{"compound": "corundum-type Mg4Ta2O9", "space_group": "P-3c1", "system": "+1.5% biaxial strain in the (0001) plane", "method": "LDA", "computed band gap [eV]": 3.99}
{"compound": "PdCu2Si", "space_group": "P4/mmm, no. 123", "method": "WC", "computed band gap [eV]": 0.00}